Computed values

When a single gas-phase pair of neutral H and Ni atoms (lowest state found, impact parameter b = 0, vs. E<sub>cm</sub>) is calculated with scalar-relativistic ωB97M-V (remark: not checked against measurements), the distance of closest approach (at 1 eV) is 0.978 Å, the distance of closest approach (at 3 eV) is 0.910 Å, the distance of closest approach (at 10 eV) is 0.771 Å, the distance of closest approach (at 30 eV) is 0.600 Å, the distance of closest approach (at 100 eV) is 0.4194 Å and the distance of closest approach (at 300 eV) is 0.2813 Å.
We ran scalar-relativistic MP2 on a single gas-phase pair of neutral Ge and Ta atoms (lowest state found, impact parameter b = 0, vs. E<sub>cm</sub>) (remark: not checked against measurements; lacks spin-orbit coupling, which matters here) and found that its distance of closest approach (at 1 eV) is 1.819 Å, its distance of closest approach (at 3 eV) is 1.745 Å, its distance of closest approach (at 10 eV) is 1.595 Å, its distance of closest approach (at 30 eV) is 1.382 Å and its distance of closest approach (at 100 eV) is 1.120 Å.
When an isolated pair of neutral Ti and Fe atoms (lowest electronic state found, head-on collision, by centre-of-mass energy) is calculated with scalar-relativistic PBE0 (remark: not checked against measurements), the distance of closest approach (at 1000 eV) is 0.507 Å and the distance of closest approach (at 3000 eV) is 0.3409 Å.
We ran scalar-relativistic CCSD(T) on a single gas-phase pair of neutral H and Re atoms (lowest state found, impact parameter b = 0, vs. E<sub>cm</sub>) (remark: not checked against measurements; lacks spin-orbit coupling, which matters here) and found that its distance of closest approach (at 1 eV) is 1.195 Å, its distance of closest approach (at 3 eV) is 1.115 Å, its distance of closest approach (at 10 eV) is 0.956 Å, its distance of closest approach (at 30 eV) is 0.762 Å and its distance of closest approach (at 100 eV) is 0.545 Å.